DFT results

| Crystal | Space group | Functional | Result |
|---|---|---|---|
| ThCo9Si2 | I41/amd, no. 141 | r²SCAN | μ_0M_s 0.98 T; P(EF) -28 % |
| CaCu3Fe2Sb2O12 | Pn-3, no. 201 | r²SCAN+U | μ_0M_s 0.39 T |
| Ni15Zn4Sn | P4/mmm, no. 123 | r²SCAN | μ_0M_s 0.32 T; P(EF) -60 % |
| CsPdNpSe3 | Cmcm | r²SCAN+rVV10 | μ_0M_s 0.16 T; P(EF) 37 % |
| HfNi6Ga | P4/mmm, no. 123 | r²SCAN | μ_0M_s 0.067 T; P(EF) -74 % |
| CuNiPdSe4 | Imma, no. 74 | r²SCAN | μ_0M_s 0.082 T; P(EF) 47 % |
| ScAm6O12 | R-3, no. 148 | r²SCAN | μ_0M_s 1.41 T; P(EF) 100 % |
| PbVF6 | P-1 | r²SCAN+U | μ_0M_s 0.097 T |
| Mn2(PO4)3 | R-3, no. 148 | r²SCAN+U | μ_0M_s 0.058 T; P(EF) -99 % |
| Pd12Ag3Au | P4/mmm, no. 123 | r²SCAN | μ_0M_s 0.12 T; P(EF) -23 % |
| La9In2Sn | P4/mmm, no. 123 | r²SCAN | μ_0M_s 0.073 T; P(EF) 7 % |
| Fe2AlSi | Fm-3m | r²SCAN | μ_0M_s 0.097 T; P(EF) -54 % |
| Mg3V2Si4O14 | C2/c | r²SCAN+U | μ_0M_s 0.18 T |
| Hf2MnCo6 | Fmmm, no. 69 | r²SCAN | μ_0M_s 1.10 T; P(EF) -42 % |
| Ba4GaO | Pmn21 | r²SCAN | μ_0M_s 0.055 T; P(EF) 60 % |
| SrCa2PuSe4 | P2/m, no. 10 | r²SCAN+rVV10 | μ_0M_s 0.32 T; P(EF) 69 % |